DFT results

Formula  Space group  System  Method  Remark  γ_surf [J m-2]
VPt4Pd2(100) surface  C2/m  8.6 Å film  optB86b-vdW  doubtful: it includes the strain energy of another functional's geometry  2.35
dibarium nitride(10-11) surface  R-3m  10.1 Å film  DFT-HSE06  doubtful: it includes the strain energy of another functional's geometry  0.23
BaPdCl4(010) surface  Pbcn  6.2 Å film  DFT-PBEsol  -  0.20
TiAlN  I-4m2  (100) surface, 4.2 Å film  rMS-RPBEl  doubtful: it includes the strain energy of another functional's geometry  1.06